Formula & Case & Method & Remark & Result \\
\hline
aqueous oxidation of the Ge-Ge bond of Ge(OGeH3)3-GeH3 (a cluster model of germanium under its native oxide) by HO2⁻ & 3 further explicit waters, etchant at 1 mol/L, an alternative to the lowest path found, multistep oxidation & ωB97M-V/SMD//B3LYP-D4 & this method missed its lab check; rough, as a constrained structure stands in for a saddle; ωB97M-V's barriers for Ge and SiGe are far above those from measured etch rates & overall free-energy barrier ΔG‡ (25 °C, largest climb from the reactants or any earlier minimum) 82.8 kJ mol⁻¹ \\
cleavage of the In–O bond by aqueous HF$_2$⁻ in the InF$_2$(H$_2$O)-OIn(OH)$_2$(H$_2$O) cluster model of In$_2$O$_3$ & 3 further explicit waters, etchant at 1 mol/L, a path on which the metal first binds the new group & ωB97M-V/C-PCM//B3LYP-D4 & this method missed its lab check; the metal has fewer neighbors than in many solids, so may react far more easily than its film; the metal may hold too few waters; ωB97M-V's barriers on metals are below measured ones; forms with a further bridge, which can be much lower, were left out & overall free-energy barrier ΔG‡ (25 °C, largest climb from the reactants or any earlier minimum) 51.4 kJ mol⁻¹; log10 of the per-bond transition state theory rate in s⁻¹ at 25 °C in 1 M etchant 3.8 \\
cleavage of the Si–O bond by aqueous H$_2$PO$_4$⁻ in the Si(OSiH$_3$)(OH)$_2$-OH cluster model of SiO$_2$ & 3 further explicit waters, etchant at 1 mol/L, associative path & ωB97M-V/C-PCM//B3LYP-D4 & this method missed its lab check & overall free-energy barrier ΔG‡ (25 °C, largest climb from the reactants or any earlier minimum) 42.8 kJ mol⁻¹; log10 of the per-bond transition state theory rate in s⁻¹ at 25 °C in 1 M etchant 5.3 \\
aqueous-phase oxidation of Ga(OH)$_2$(H$_2$O)-PH$_2$ (a model cluster for GaP) with H$_2$O$_2$ at the Ga-P bond & 4 further explicit waters, etchant at 1 mol/L, multistep oxidation & ωB97M-V/SMD//B3LYP-D4 & this method missed its lab check; probably too high, as this functional overestimates saddles with a long O-O bond; the metal has fewer neighbors than in many solids, so may react far more easily than its film; the metal may hold too few waters; ωB97M-V's barriers on metals are below measured ones & overall free-energy barrier ΔG‡ (25 °C, largest climb from the reactants or any earlier minimum) 101.2 kJ mol⁻¹; log10 of the per-bond transition state theory rate in s⁻¹ at 25 °C in 1 M etchant -4.9 \\
cleavage of the Si–O bond by aqueous H$_2$F$_3$⁻ in the Si(OSiH$_3$)(OH)$_2$-OH cluster model of SiO$_2$ & 3 further explicit waters, etchant at 1 mol/L, associative path & LC-ωPBE-D3(BJ)/SMD//B3LYP-D4 & this method missed its lab check & overall free-energy barrier ΔG‡ (25 °C, largest climb from the reactants or any earlier minimum) 55.5 kJ mol⁻¹; log10 of the per-bond transition state theory rate in s⁻¹ at 25 °C in 1 M etchant 3.1 \\
aqueous GaCl$_2$(H$_2$O)-SbH$_2$ + HCl reaction (Ga–Sb cleavage, GaSb cluster model) & 3 further explicit waters, etchant at 1 mol/L, its parts already together, a second alternative to the lowest path found, a path on which the metal first binds the new group & r²SCAN-D4/SMD//B3LYP-D4 & this method missed its lab check; the vibrations don't confirm a saddle; the metal has fewer neighbors than in many solids, so may react far more easily than its film; the metal may hold too few waters; ωB97M-V's barriers on metals are below measured ones & overall free-energy barrier ΔG‡ (25 °C, largest climb from the reactants or any earlier minimum) 69.5 kJ mol⁻¹ \\
HF$_2$⁻-induced splitting of the Si–N bond of the water-solvated silicon nitride cluster Si(OH)$_3$-NH$_2$ & 1 further explicit water, etchant at 1 mol/L, an alternative to the lowest path found, associative path & ωB97M-V/SMD//B3LYP-D4 & this method missed its lab check; with so few waters the barrier may be far off; ωB97M-V's Si-N barriers are far below those from measured etch rates & overall free-energy barrier ΔG‡ (25 °C, largest climb from the reactants or any earlier minimum) 49.4 kJ mol⁻¹ \\
aqueous cleavage of the Si-O bond of Si(OH)3-OB(OH)3⁻ (a cluster model of borosilicate glass) by two HF & 3 further explicit waters, etchant at 1 mol/L, its parts already together, associative path & r²SCAN-D4/SMD//B3LYP-D4 & this method missed its lab check & overall free-energy barrier ΔG‡ (25 °C, largest climb from the reactants or any earlier minimum) 67.1 kJ mol⁻¹; log10 of the Eyring rate constant per bond (s⁻¹) at 25 °C and 1 M preassociated etchant 1.0 \\
the aqueous cleavage of the W-O bond of WO2(OH)-OWO2OH (a cluster model of WO3) by water (helped by NH3) & 3 further explicit waters, etchant at 1 mol/L, hydrolysis & PBE0-D3(BJ)/SMD//B3LYP-D4 & this method missed its lab check; the vibrations don't confirm a saddle; the metal has fewer neighbors than in many solids, so may react far more easily than its film; the metal may hold too few waters; ωB97M-V's barriers on metals are below measured ones; forms with a further bridge, which can be much lower, were left out & overall free-energy barrier ΔG‡ (25 °C, largest climb from the reactants or any earlier minimum) 50.2 kJ mol⁻¹; log10 of the per-bond transition state theory rate in s⁻¹ at 25 °C in 1 M etchant 4.0 \\
Si–N scission reaction between F⁻ and a water-solvated silicon nitride cluster (Si(NH$_2$)$_2$(OH)-NHSiH$_3$) & 2 further explicit waters, etchant at 1 mol/L, associative path & PBE0-D3(BJ)/SMD//B3LYP-D4 & this method missed its lab check; ωB97M-V's Si-N barriers are far below those from measured etch rates & overall free-energy barrier ΔG‡ (25 °C, largest climb from the reactants or any earlier minimum) 61.7 kJ mol⁻¹; log10 of the per-bond transition state theory rate in s⁻¹ at 25 °C in 1 M etchant 2.0 \\
aqueous cleavage of the Si-H bond of Si-H on the dimer of a nine-atom cage cut from Si(100) and capped with H (a cluster model of silicon) by NH2O⁻ & 3 further explicit waters, etchant at 1 mol/L, a second alternative to the lowest path found, associative path & LC-ωPBE-D3(BJ)/SMD//B3LYP-D4 & this method missed its lab check; rough, as a constrained structure stands in for a saddle & overall free-energy barrier ΔG‡ (25 °C, largest climb from the reactants or any earlier minimum) 86.4 kJ mol⁻¹ \\
aqueous cleavage of the In-O bond of In(OH)2(H2O)-OSn(OH)3 (a cluster model of an oxide of In, Ga, Zn or Sn, such as IGZO or ITO) by F⁻ & 3 further explicit waters, etchant at 1 mol/L, a path on which the metal first binds the new group & r²SCAN-D4/SMD//B3LYP-D4 & this method missed its lab check; the metal has fewer neighbors than in many solids, so may react far more easily than its film; the metal may hold too few waters; ωB97M-V's barriers on metals are below measured ones; forms with a further bridge, which can be much lower, were left out & overall free-energy barrier ΔG‡ (25 °C, largest climb from the reactants or any earlier minimum) 38.5 kJ mol⁻¹; log10 of the per-bond transition state theory rate in s⁻¹ at 25 °C in 1 M etchant 6.1 \\
the aqueous cleavage of the Si-H bond of SiH(SiH3)F-H (a cluster model of silicon) by OH⁻ & 3 further explicit waters, etchant at 1 mol/L, an alternative to the lowest path found, associative path & ωB97M-V/SMD//B3LYP-D4 & this method missed its lab check; rough, as a constrained structure stands in for a saddle & overall free-energy barrier ΔG‡ (25 °C, largest climb from the reactants or any earlier minimum) 54.6 kJ mol⁻¹ \\
the aqueous cleavage of the Si-O bond of Si(OH)3-OC2H5 (a cluster model of deposited SiO2) by HF & 3 further explicit waters, etchant at 1 mol/L, associative path & PBE0-D3(BJ)/SMD//B3LYP-D4 & this method missed its lab check & overall free-energy barrier ΔG‡ (25 °C, largest climb from the reactants or any earlier minimum) 67.8 kJ mol⁻¹; log10 of the per-bond transition state theory rate in s⁻¹ at 25 °C in 1 M etchant 0.9 \\
HF$_2$⁻ attack on the Si-O bond of Si(OH)$_2$-O in the Si(OH)$_2$O(SiH$_2$O)$_4$ ring, a cluster model of SiO$_2$, in water & 3 further explicit waters, etchant at 1 mol/L, associative path & ωB97M-V/C-PCM//B3LYP-D4 & this method missed its lab check; rough, as its top isn't a saddle & overall free-energy barrier ΔG‡ (25 °C, largest climb from the reactants or any earlier minimum) 42.8 kJ mol⁻¹; log10 of the per-bond transition state theory rate in s⁻¹ at 25 °C in 1 M etchant 5.3 \\
aqueous WO$_2$(OH)-OWO$_2$OH + HF reaction (W–O cleavage, WO$_3$ cluster model) & 3 further explicit waters, etchant at 1 mol/L, a path on which the metal first binds the new group & ωB97M-V/SMD//B3LYP-D4 & this method missed its lab check; the metal has fewer neighbors than in many solids, so may react far more easily than its film; the metal may hold too few waters; ωB97M-V's barriers on metals are below measured ones; forms with a further bridge, which can be much lower, were left out & overall free-energy barrier ΔG‡ (25 °C, largest climb from the reactants or any earlier minimum) 56.7 kJ mol⁻¹; log10 of the per-bond transition state theory rate in s⁻¹ at 25 °C in 1 M etchant 2.9 \\